Computed values

At the GW (G0W0@PBE) level, α-KHF2 [I4/mcm] (+1.5% uniaxial strain along [110]) shows a calculated band gap of 11.19 eV. According to GW (G0W0@PBE), PbCoNb [F-43m, No. 216] has a calculated band gap of 0.86 eV. According to PET-OMat-S (machine-learned potential), Zr2Hf2N3 [R3m, No. 160] has a volume of 13.6 Å³ per atom. According to PBEsol, Ni5PtGe2Si4 [Pm, No. 6] (-1.5% (010) biaxial strain) has a calculated band gap of 0.00 eV. According to r2SCAN, AlFeLa2O6 [P4/mmm, No. 123] (remark: doubtful) has a largest spin moment on one atom of 3.687 μB. At the LDA level, ordered In0.25Ga0.75Se0.75S0.25 [P3m1, No. 156] shows a mean electron mass of 0.10 electron masses. At the LDA level, AlNb3C2 [P63/mmc, No. 194] (+2% (0001) biaxial strain) shows a density of states within about 0.4 eV of the Fermi level of 0.360 states/eV per atom. According to PBE, ordered IrGe0.5Si0.5 [P21/m, No. 11] has a density of states within about 0.2 eV of the Fermi level of 0.508 states/eV per atom. At the PBE+D3(BJ) level, α-BeI2 [Ibam, No. 72] (uniaxial [001] strain of -0.8%) shows an energy relative to the unstrained cell of 0.241 meV/atom and a uniaxial stress, positive in tension of -0.239 GPa. According to PW91, IrCo2 [I4/mmm, No. 139] (P = 5 GPa) has a net moment of 0.00 μB per atom. At the PBEsol+D3(BJ) level, Al2AsSb [R3m] shows a volume of 25.6 Å³ per atom. At the PBEsol level, In3AuNi2 [Cmmm, No. 65] shows a density of states within about 0.2 eV of the Fermi level of 0.505 states/eV per atom. According to r2SCAN, HfWSi2O8 [Imm2, No. 44] has a longest distance from Hf to its first shell of neighbours of 2.196 Å. At the PBEsol level, Ag3AsS3 [R3c] (-1.5% uniaxial strain along [0001]) shows a lattice constant a of 10.69 Å, a lattice constant c of 8.650 Å, a density of 5.762 g/cm³, a mean distance to the nearest neighbour of 2.351 Å, a shortest distance from As to its first shell of neighbours of 2.301 Å and a longest distance from As to its first shell of neighbours of 2.301 Å. When unstrained Ag3AsS3 (proustite, R3c) is measured, a = 10.8, c = 8.69 Å and the density is 5.57 g/cm³ (298 K). At the PBEsol level, NbZrHf2S8 [P-4m2, No. 115] shows a volume of 19.3 Å³ per atom. At the SevenNet-l3i5 (machine-learned potential) level, ordered AlP0.75As0.25 [R3m, No. 160] (under uniaxial strain of -3% in the [1-100] direction, other dimensions fixed) shows an energy relative to the unstrained cell of 9.035 meV/atom and a uniaxial stress, positive in tension of -4.605 GPa.